Simulation summary

Q: What does transition-state theory on RPBE//r²SCAN+rVV10 give for the etch step (*Ge)2(*GeH)GeF + HF(g) + H2O(g) → (*Ge)2GeF2 + *GeH2 + H2O(g) (HF breaking the Ge-Ge dimer bond, with H2O as the proton's relay) on Ge(100)(2×1) with two H atoms per dimer (one on each Ge) (simulation cell of 1.28 nm²) (remark: r2SCAN+rVV10 missed its lab check on barriers)?
A: The log10 of the rate constant in s⁻¹ for reaction from the adsorbed state at 25 °C is -13.1, the log10 of the rate constant in s⁻¹ for reaction from the adsorbed state at 250 °C is -2.6 and the log10 of the rate constant in s⁻¹ for reaction from the adsorbed state at 600 °C is 3.0.

Q: What does transition-state theory on rev-vdW-DF2//r²SCAN+rVV10 give for BCl3 adsorbed on dried amorphous SiO2, with strained, exposed Si and 1.4 free OH per nm² (1.45 nm² cell) (remark: not checked against measurements; one patch of a glass that a learned potential made; the slab has a lower form)?
A: The lg(k_des/s⁻¹), molecular desorption, T = 150 °C is 12.7.

Q: What does HSE06 on r²SCAN+rVV10 geometries give for antipolar orthorhombic (Pbca) ZrO2 with Sc on 3.12% of the cation sites and F on 1.56% of the anion sites (stress-free, one quasi-random Zr31ScO63F cell) (remark: not checked against measurements)?
A: The energy difference from the polar Pca2_1 phase, E − E(Pca2_1) is -6.5 meV per formula unit.

Task: estimate the HSE06 (partly with r²SCAN force constants) + T-matrix and Boltzmann transport result for Y on Ga's site in alpha-Ga2O3 in R-3c (neutral, averaged over directions) (remark: the same calculation in r2SCAN missed its lab check).
Answer: defect concentration at which κ_latt(300 K) is 10% below its defect-free value 9.7e+19 per cm³

Task: estimate the ωB97M-V//ωB97X-D3(BJ) result for the splitting of a free MoO₂F₂ molecule into neutral MoOF₂ and O fragments (remark: not checked against measurements; unsure, as CCSD(T) disagrees).
Answer: bond dissociation energy at 0 K 6.07 eV

Q: What does RPBE//rev-vdW-DF2 give for cyclo[C(CH2CH3)CH2CH2CHCH] adsorbed on Al-terminated RuAl(100) (remark: the same calculation in rev-vdW-DF2 missed its lab check)?
A: The formation energy with CH₄(g) and H₂(g) as reference states is 7.20 eV.

Task: estimate the CCSD(T)//ωB97X-D3(BJ) result for the gas-phase dissociative ionization e⁻ + ZrF3(OH) → ZrF3⁺ + OH + 2 e⁻ (remark: not checked against measurements).
Answer: thermodynamic threshold (T = 0 K) 13.53 eV

Task: estimate the LAK on r²SCAN geometries result for an O atom (neighbours Zn at 2.02 Å (which has 3 O), Zn at 2.10 Å (4 O), Zn at 2.11 Å (5 O), In at 2.17 Å (5 O); 2.53 Å from the defect) at an O vacancy holding two H (charge 0; as two H on metals; the missing O was bonded to 1 In and 3 Zn; nearest metals Zn at 2.1 Å, Zn at 2.1 Å, Zn at 2.3 Å, In at 2.3 Å and Zn at 3.2 Å) in a-In-Zn-O (cation ratio In:Zn = 1:3) (remark: such values missed their lab check; a learned potential made the glass).
Answer: ¹⁷O quadrupole coupling constant (C_Q) 4.52 MHz and asymmetry parameter of the nuclear quadrupole interaction 0.52

Task: estimate the DFT-PBEsol result for Mg/Zr co-substituted GaN in the layered hexagonal phase, kept flat, with cation-site fractions of 12.5% and 12.5%, respectively (zero external stress, random alloy modelled by one Ga₃₆Mg₆Zr₆N₄₈ SQS) (remark: not checked against measurements).
Answer: ΔE relative to wurtzite 255.6 meV per formula unit

Q: What does r²SCAN+rVV10//rev-vdW-DF2 give for O-assisted conversion of the EtCp ligand on Ni(111) (EtCp* + O* → cyclo[C(CHCH₃)CHCHCHCH]* + OH*) (remark: the same calculation in rev-vdW-DF2 missed its lab check; the barrier may be too low, as DFT didn't follow the whole path)?
A: The ETS − EIS, with the reactants adsorbed separately as the initial state is 0.84 eV.

Task: estimate the rev-vdW-DF2 result for the transition state for diffusion of O into the Si-terminated tetragonal WSi2(112) surface (1.2 O atoms/nm², between its most stable site on the surface and that up to 2.15 Å deep).
Answer: height of O relative to the top atomic plane of the clean surface -0.70 Å, minimum O–Si interatomic distance 1.79 Å, minimum O–W interatomic distance 2.22 Å and net charge on oxygen (Bader partitioning) -1.37 e

Q: What does r²SCAN+rVV10 give for the etch step (*O)(*Si)(*SiH)SiF + HF(g) + H2O(g) → (*O)(*Si)SiF2 + *SiH2 + H2O(g) (HF breaking the Si-Si dimer bond, with H2O as the proton's relay; O inserted in one of its back bonds) on Si(100)-(2×1), with one H on each dimer atom (1.18 nm² cell)?
A: The silicon-fluorine distance in the transition-state geometry, for the bond that forms is 1.70 Å, the oxygen-hydrogen distance in the transition-state geometry, for the bond that forms is 1.03 Å, the silicon-hydrogen distance in the transition-state geometry, for the bond that forms is 2.29 Å, the F-H separation at the saddle point (bond broken in the reaction) is 1.46 Å, the O-H separation at the saddle point (bond broken in the reaction) is 1.04 Å and the Si-Si distance at the transition state, a bond that the reaction breaks is 2.88 Å.

Q: What does rev-vdW-DF2 give for CCHCO adsorbed on Rh(211)?
A: The total net Bader charge summed over the adsorbate atoms is -0.53 e, the ΔΦ_ads at an area of 1.07 nm² per adsorbate is 0.34 eV and the maximum harmonic vibrational wavenumber of the adsorbate is 3002 1/cm.

Q: What does ωB97M-V//ωB97X-D3(BJ) give for NH₂⁻ formation from MoF₃(NH₂) by gas-phase DEA with loss of neutral MoF₃ (remark: not checked against measurements)?
A: The thermodynamic threshold (T = 0 K) is 2.20 eV.

Task: estimate the DFT-r2SCAN result for an In atom (bonded to 5 O; to 4 O without the defect; 3.68 Å from the defect) at interstitial H (charge -1; as a hydroxyl; nearest metals Ga at 2.4 Å, In at 2.6 Å, Ga at 2.7 Å, Zn at 2.8 Å and In at 3.3 Å) in amorphous InGaZnO₄ (remark: such values missed their lab check, which had only other elements; a learned potential made the glass; it may ionize in a larger cell; metals trap two of the electrons, and in HSE06 such forms are almost never as stable as charge +1).
Answer: ¹¹⁵In NMR quadrupolar coupling parameter C_Q -196 MHz and asymmetry parameter of the nuclear quadrupole interaction 0.70

Task: estimate the r²SCAN+rVV10//rev-vdW-DF2 result for the reaction CH2CHCHCH2* → CH2CHCHCH* + H* on N/Ti-terminated TiN(100) (remark: not checked against measurements).
Answer: reaction energy with each species adsorbed separately 1.54 eV

Q: What does LAK on r²SCAN geometries give for a Zn atom (bonded to 4 O at 1.91 to 2.13 Å) in amorphous In-Ga-Zn oxide (In:Ga:Zn = 4:2:3) (defect-free, quenched sample 2) (remark: such values missed their lab check; a learned potential made the glass)?
A: The C_Q(⁶⁷Zn) is 32.7 MHz.

Task: estimate the r²SCAN+rVV10 result for one adsorbed O atom on an Ru(0001) substrate.
Answer: shortest adatom–Ru bond length at the global-minimum site 1.98 Å, had at the global-minimum site (zero at the clean surface's outermost atom) 1.16 Å, Bader charge in the ground-state adsorption site -0.91 e, adatom spin moment magnitude (Hirshfeld) at the preferred adsorption site 0.00 μB and relative energy of the hcp site with respect to the fcc site -0.481 eV

Q: What does DFT-PBEsol give for interstitial Mo in 4H-SiC in P63mc (4H polytype, neutral) (remark: from a small supercell, whose images affect the defect strongly; the force constants are rough)?
A: The stretching force constant between molybdenum and each of its 3 nearest carbon atoms is 13.8 eV/Å², the stretching force constant between molybdenum and each of its 3 nearest silicon atoms is 17.3 eV/Å², the bond-stretching force constant k between Mo and its 4th through 6th closest C atoms is 6.3 eV/Å² and the bond-stretching force constant k between Mo and its 4th through 6th closest Si atoms is 4.3 eV/Å².

Q: What does optB88-vdW//r²SCAN+rVV10 give for (ethylcyclopentadienyl)(pyrrolyl)ruthenium adsorbed on clean W(110) surface (A = 1.13 nm² per cell) (remark: not checked against measurements; crowded by its periodic images; the adsorbed molecule has a nearly broken bond)?
A: The molecular adsorption energy, E(surface + molecule) − E(surface) − E(molecule) is -4.86 eV.

Task: estimate the DFT-r2SCAN result for the Ti_Ir–O_Ir pair (with O off-center) in Ir in No. 225 (108-site cell, d_pair = 2.81 Å, site-to-site distance 2.72 Å, 1 host neighbor in common, CN(O–Ir) = 3).
Answer: shortest oxygen-iridium distance 2.01 Å and displacement of O from the ideal lattice site 1.07 Å

Task: estimate the RPBE ΔSCF on r²SCAN+rVV10 geometries result for an I atom (bonded to Si, and to Mo of the surface) of intact adsorbed SiH2I2 on p(2×1)-O/Mo(110) (0.5 ML, threefold hollow) (adsorbed at an areal density of 0.89/nm²) (remark: not checked against measurements; at best metastable, as a reacted form is lower).
Answer: I 3d5/2 BE shift (after adding the work function of the surface without adsorbates, reference: I attached to Si in SiH₂I₂ vapor) -1.15 eV

Task: estimate the HSE06 on r²SCAN geometries result for a Zn atom (bonded to 4 O; 2.91 Å from the defect) at an O vacancy holding one H (charge +1; as H on metal; the missing O was bonded to 1 In and 3 Zn; nearest metals Zn at 1.9 Å, In at 1.9 Å, Zn at 2.1 Å, Zn at 2.6 Å and Zn at 3.3 Å) in a-In-Zn-O (cation ratio In:Zn = 1:1) (remark: such values missed their lab check; a learned potential made the glass).
Answer: C_Q(⁶⁷Zn) 27.3 MHz

Q: What does ωB97M-V//ωB97X-D3(BJ) give for the gas-phase dissociation TeH(iPr)⁻ (in loosely held pieces) → Te(iPr)⁻ + H (remark: not checked against measurements)?
A: The D(0 K) is 1.10 eV.